Simulation summary

formula, space group, system, method, result, measured
AuIn2Sb2, #2, "biaxial ε_∥ = +1.5%, (001) plane", DFT-LDA, average DOS within approximately ±0.2 eV of the Fermi level 0.403 states/eV per atom, -
Zr2Ni, #140, pressurized to 6 GPa, optB88-vdW, average DOS within approximately ±0.2 eV of the Fermi level 1.003 states/eV per atom, -
defect chalcopyrite HgGa2S4, -, "(001) biaxial strain, ε_∥ = +1.5%, ε_⊥ = 0", DFT (PBE), calculated lowest direct bandgap 1.717 eV, "unstrained HgGa2S4 (thiogallate, I-4): smallest direct gap = 2.84 eV (300 K, optical)"
C15 YAl2, -, -, PET-OMAD-S (machine-learned potential), modulus of rigidity (Hill average) 55.85 GPa; VRH Young's modulus 134.0 GPa; elastic tensor component C11 156.0 GPa; elastic tensor component C12 33.66 GPa; elastic tensor component C44 52.57 GPa; Poisson's ratio (Voigt–Reuss–Hill average) 0.200, C11 = 171 GPa
δ-Ni5Ga3, -, -1% [001] uniaxial strain, DFT (PBEsol), calculated band-gap energy 0.00 eV, -
NiW2, #225, -, DFT (PBE), average DOS within approximately ±0.2 eV of the Fermi level 1.269 states/eV per atom; ⟨v_F⟩ 3.791 10⁵ m/s, -
RbGaF4, #119, in the CsGaF4 lattice, DFT (PBE), wavenumber of the lowest-lying optical phonon at the Brillouin zone centre (negative if imaginary) 15.85 cm-1; mean electronic dielectric constant ε_∞ 1.829; direction-averaged n(0) 1.352; refractive index difference n_e − n_o -0.004, -
NdLaBr4, -, "sheet, +3% biaxial strain in its plane", RPBE, calculated band-gap energy 0.00 eV, -